With MACE-MPA-0 (machine-learned potential), we obtain for TiW3Si5 [Cm, #8] a formation enthalpy of -0.31 eV/atom.
With SevenNet-l3i5 (machine-learned potential), we obtain for Zr2N2S [Immm, #71] a formation enthalpy of -1.62 eV/atom.
With LDA, we obtain for NiPtFeMn [Cmmm, #65] a formation enthalpy of -0.04 eV/atom.
With PBE+U, we obtain for CoSr2SbO6 [C2/m, #12] a formation enthalpy of -2.38 eV/atom.
With LDA, we obtain for In2Sb2SeTe5 [Cm] a formation enthalpy of -0.22 eV/atom.
Calculations on HfSeTe [P-3m1, #164] with r2SCAN+rVV10 (remark: doubtful: it includes the strain energy of another functional's geometry) yield a formation enthalpy of -1.08 eV/atom.
Calculations on Ho2VMn5B2 [P4/mbm] with PBE yield a formation enthalpy of -0.12 eV/atom.
With SCAN, we obtain for Zn2HgMgTe4 [P-4m2, #115] (remark: doubtful: it includes the strain energy of another functional's geometry) a formation enthalpy of -0.51 eV/atom.
Calculations on Au3Cu3Sn5In [P3m1] with LDA (remark: doubtful: it includes the strain energy of another functional's geometry) yield a formation enthalpy of -0.14 eV/atom.
With PBE, we obtain for Rb2O6BrCl [Cm, #8] a formation enthalpy of -0.77 eV/atom.
With PBEsol, we obtain for Co5RuTaTi [Pmm2, #25] a formation enthalpy of -0.26 eV/atom.
Calculations on CdFe6Ge6 [Cmcm, #63] with PBE yield a formation enthalpy of -0.03 eV/atom.